Pb$_{2}$ZrTiO$_{6}$ (PZT 50/50) (P2$_{1}$/c, no. 14) / DFT (PBEsol) (remark: without LO-TO splitting) / highest Γ-point phonon frequency 791 cm⁻¹
CoAuPb$_{4}$ (I422, no. 97) / MACE-MPA-0 (machine-learned potential) / average volume per atom 24 Å³ per atom
AuScO$_{2}$ (P6$_{3}$/mmc, no. 194), -1.5% isotropic strain within the (0001) plane / revPBE / reciprocal of the direction-averaged inverse hole effective mass 0.752 mₑ / energy relative to the unstrained structure 4.234 meV atom⁻¹ / half-trace of the in-plane stress tensor (compression negative) -3.187 GPa
Hf$_{3}$SnO$_{8}$ (P4/mmm, no. 123) / DFT (PBE) / average volume per atom 11 Å³ per atom